First-principles data

rhombohedral Sc4SeS2 (R-3m, #166), (10-14) facet
functional: DFT (r2SCAN)
surface formation energy: 0.95 J m⁻²

rhombohedral Sc2GeTe (R-3m, #166)
functional: r²SCAN+rVV10
computed band-gap energy: 0.00 eV

orthorhombic palladium silicide (Pd3Si) (Pnma, #62), spin-paired calculation
functional: DFT (r2SCAN)
ρ_calc: 9.94 g/cc
cohesive energy: 4.85 eV per atom
DOS at E_F: 0.203 per eV per atom
experiment: Pd3Si (Pnma): density 10.118 g/cm³ (X-ray)

orthorhombic Rb-Au compound Rb3Au7 (Cmmm, #65)
functional: DFT (r2SCAN)
magnetic moment per atom: 0.00 μB/atom

hexagonal scandium cobalt phosphide (Sc2Co12P7) (P-6, #174), (10-10) facet
functional: DFT (r2SCAN)
remark: on the CoP side of (10−10), N next to Co and Sc, H to Co
r2SCAN activation energy for dissociation of adsorbed NH3: 0.69 eV
NH3 dissociation TS energy (r2SCAN): -0.441 eV
E_FS(NH3 dissociation, adjacent fragments, r²SCAN): -1.22 eV

La2AgSe (Cmcm)
functional: hybrid DFT (HSE06)
computed band-gap energy: 0.00 eV

cubic ytterbium (Yb) (Fm-3m, #225)
functional: DFT (r2SCAN)
ρ_calc: 8.18 g/cc
cohesive energy: 2.02 eV per atom
DOS at E_F: 0.754 per eV per atom
experiment: density 6.9 g/cm³ (298 K), cohesive energy 152.3 kJ/mol (atomisation enthalpy)

zircon-type NbBO4
functional: DFT-PBEsol
ΔE_f: -2.67 eV per atom